First-principles data

tetradymite Bi14Te13S8 (space group R-3) was studied in HSE06+D3, where its heat of formation equals -0.31 eV atom⁻¹.
Within r2SCAN, monoclinic Zr10C9 (space group #15) is found to have a heat of formation of -0.99 eV atom⁻¹.
orthorhombic Sr8Cu7ZnF32 (space group #71) was studied in r2SCAN+U, where its heat of formation equals -3.12 eV atom⁻¹.
Ca3In2Ge3O12 garnet was studied in HSE06, where its heat of formation equals -2.25 eV atom⁻¹.
orthorhombic KNb3O8 (space group #63) was studied in r2SCAN, where its heat of formation equals -2.85 eV atom⁻¹.
BeCdSn2P4 (space group I-4) was studied in r2SCAN, where its heat of formation equals -0.21 eV atom⁻¹.
Within r2SCAN, cubic La3Cu3Sb4 (space group #220) is found to have a heat of formation of -0.95 eV atom⁻¹.
Within r2SCAN, C6H5N3 (space group Pna21) is found to have a heat of formation of 0.01 eV atom⁻¹.
cubic SrCu (space group #221) was studied in r2SCAN+rVV10, where its heat of formation equals 0.12 eV atom⁻¹.
Within r2SCAN, beta-Ta (space group #136) is found to have a heat of formation of -0.01 eV atom⁻¹.
Experiment gives InAs (F-43m) a formation enthalpy of -58.6 kJ/mol (298 K). Within r2SCAN+rVV10, wurtzite InAs (space group P63mc) is found to have a heat of formation of -0.35 eV atom⁻¹.
tetragonal NaPrO2 (space group #141) was studied in r2SCAN, where its heat of formation equals -2.85 eV atom⁻¹.
triclinic ZrTi2O6 (space group #1) was studied in r2SCAN, where its heat of formation equals -3.43 eV atom⁻¹.
Within r2SCAN+rVV10, tetragonal AcNbO4 (space group #88) is found to have a heat of formation of -3.46 eV atom⁻¹.
monoclinic CuAlP2S6 (space group #14) was studied in r2SCAN, where its heat of formation equals -0.55 eV atom⁻¹.
hexagonal Nb4InAlC2 (space group #187) was studied in r2SCAN, where its heat of formation equals -0.56 eV atom⁻¹.